Within r2SCAN, the scandium aluminum carbide Sc3AlC in #194 (keeping the Sc3AlO lattice) is found to have an average DOS within approximately ±0.2 eV of the Fermi level of 0.323 states/eV per atom.
Within LDA, PdAu2Zn2 intermetallic in #166 ((0001) biaxial strain, ε = -0.5%) is found to have an average DOS within approximately ±0.2 eV of the Fermi level of 0.220 states/eV per atom.
Within PBEsol, TiFe2Pb intermetallic in #225 is found to have an average DOS within approximately ±0.2 eV of the Fermi level of 0.402 states/eV per atom, a Fermi velocity averaged over the Fermi surface of 1.594 10⁵ m/s, a Hill shear modulus of 91.02 GPa, a polycrystalline Young's modulus (Hill) of 235.6 GPa, a c11 of 306.2 GPa and a c12 of 132.9 GPa.
W3Rh2Pt intermetallic in #156 was studied in MS2, where its average DOS within approximately ±0.2 eV of the Fermi level equals 0.916 states/eV per atom.
the calcium cadmium silicide CaCdSi in #129 was studied in r²SCAN+D3(BJ), where its average DOS within approximately ±0.2 eV of the Fermi level equals 0.178 states/eV per atom.
NbSnS2Se2 in #164 ((0001) plane strained biaxially by +2.4%, remaining dimensions unchanged) was studied in r2SCAN, where its average DOS within approximately ±0.2 eV of the Fermi level equals 0.399 states/eV per atom.
LaIn intermetallic in #63 was studied in WC, where its average DOS within approximately ±0.2 eV of the Fermi level equals 1.197 states/eV per atom and its Fermi velocity averaged over the Fermi surface equals 2.058 10⁵ m/s.
Within HSE06, the calcium gallium germanide Ca2GaGe in #38 is found to have an average DOS within approximately ±0.2 eV of the Fermi level of 0.211 states/eV per atom and a Fermi velocity averaged over the Fermi surface of 5.941 10⁵ m/s.
HfNiCuIn intermetallic in #216 was studied in optB86b-vdW, where its average DOS within approximately ±0.2 eV of the Fermi level equals 0.427 states/eV per atom and its Fermi velocity averaged over the Fermi surface equals 4.421 10⁵ m/s.
Ta5Ru intermetallic in #65 (uniaxial ε_[100] = +4.5%, ε⊥ = 0) was studied in optB88-vdW, where its average DOS within approximately ±0.2 eV of the Fermi level equals 0.808 states/eV per atom.
Mn4GaAl intermetallic in #65 ((001) biaxial strain, ε = -2.4%) was studied in vdW-DF-C09, where its average DOS within approximately ±0.2 eV of the Fermi level equals 0.966 states/eV per atom.
Within LDA, Cd4LaY in F-43m (on the lattice of Mg4LaY) is found to have an average DOS within approximately ±0.2 eV of the Fermi level of 0.950 states/eV per atom.
the strontium silver indium germanide SrAg2InGe in #44 was studied in HISS, where its average DOS within approximately ±0.2 eV of the Fermi level equals 0.324 states/eV per atom.
Within PBEsol+SOC, ScPtCu2 in P4/mmm (at 10 GPa) is found to have an average DOS within approximately ±0.2 eV of the Fermi level of 0.651 states/eV per atom.
Ni2AgGa intermetallic in #139 was studied in r²SCAN-L, where its average DOS within approximately ±0.2 eV of the Fermi level equals 0.372 states/eV per atom and its Fermi velocity averaged over the Fermi surface equals 6.558 10⁵ m/s.
TaW2Nb intermetallic in #216 (keeping the TaW2Mo lattice) was studied in vdW-DF, where its average DOS within approximately ±0.2 eV of the Fermi level equals 0.688 states/eV per atom.
AgSb2 in P-3m1 (on the lattice of CdSb2) was studied in HSE06, where its average DOS within approximately ±0.2 eV of the Fermi level equals 0.433 states/eV per atom and its Fermi velocity averaged over the Fermi surface equals 8.025 10⁵ m/s.
Within r2SCAN, Ti2AgAl3 intermetallic in #65 ((010) biaxial strain, ε = -0.75%) is found to have an average DOS within approximately ±0.2 eV of the Fermi level of 0.447 states/eV per atom, an energy difference ΔE with respect to the unstrained lattice of 1.206 meV atom⁻¹ and a half-trace of the in-plane stress tensor (compression negative) of -1.670 GPa.
Within rev-vdW-DF2, SrMg5 intermetallic in #191 is found to have an average DOS within approximately ±0.2 eV of the Fermi level of 0.446 states/eV per atom.
Within AM05, Ir3Au in R-3m (-1% biaxial strain in the (0001) plane) is found to have an average DOS within approximately ±0.2 eV of the Fermi level of 0.922 states/eV per atom and a Fermi velocity averaged over the Fermi surface of 5.174 10⁵ m/s.
the silver bismuth selenide Ag3BiSe4 in #215 was studied in OFR2, where its average DOS within approximately ±0.2 eV of the Fermi level equals 0.611 states/eV per atom.
WAlO4 in Cmmm was studied in PBEsol, where its average DOS within approximately ±0.2 eV of the Fermi level equals 0.206 states/eV per atom.
Within r2SCAN, TiIrRhPt intermetallic in #47 (-1.5% uniaxial strain parallel to [100]) is found to have an average DOS within approximately ±0.2 eV of the Fermi level of 0.437 states/eV per atom, a Fermi velocity averaged over the Fermi surface of 5.737 10⁵ m/s, an energy difference ΔE with respect to the unstrained lattice of 3.079 meV atom⁻¹ and a stress along the uniaxial loading direction (positive for tension) of -4.646 GPa.
Zr2S3Se in #156 (keeping the Mo2S3Se lattice) was studied in r²SCAN+D3(BJ), where its average DOS within approximately ±0.2 eV of the Fermi level equals 0.358 states/eV per atom.
Within r2SCAN, the hafnium vanadium nitride HfV3N2 in #38 (keeping the HfZr3N2 lattice) (remark: doubtful) is found to have an average DOS within approximately ±0.2 eV of the Fermi level of 0.575 states/eV per atom, a spin polarization around the Fermi energy of 62.08 % and a highest spin magnetic moment among all atomic sites of 1.870 μ_B.
Within BEEF-vdW, the yttrium palladium mercury germanide YPdHgGe2 in #119 (keeping the YPdZnGe2 lattice) is found to have an average DOS within approximately ±0.2 eV of the Fermi level of 0.228 states/eV per atom.
Within PBEsol, TaRuIrAl in Pmmm (on the lattice of TaRuIrCo) is found to have an average DOS within approximately ±0.2 eV of the Fermi level of 0.756 states/eV per atom and a Fermi velocity averaged over the Fermi surface of 4.168 10⁵ m/s.
SrSbAs in #63 (keeping the SrBiAs lattice) was studied in r2SCAN (remark: doubtful), where its average DOS within approximately ±0.2 eV of the Fermi level equals 0.292 states/eV per atom.
Sr2AgAuNi2Si4 in #21 was studied in rev-vdW-DF2, where its average DOS within approximately ±0.2 eV of the Fermi level equals 0.555 states/eV per atom.
Within r²SCAN+rVV10, SnAgSb in P4/nmm is found to have an average DOS within approximately ±0.2 eV of the Fermi level of 0.314 states/eV per atom.
Mg3RuGa3Ge2 in P-62m was studied in PBEsol, where its average DOS within approximately ±0.2 eV of the Fermi level equals 0.273 states/eV per atom, its Hill shear modulus equals 36.43 GPa, its polycrystalline Young's modulus (Hill) equals 94.16 GPa, its c11 equals 125.6 GPa, its c12 equals 64.35 GPa and its c13 equals 49.62 GPa.
MgYZn2Hg intermetallic in #119 was studied in LDA, where its average DOS within approximately ±0.2 eV of the Fermi level equals 0.578 states/eV per atom.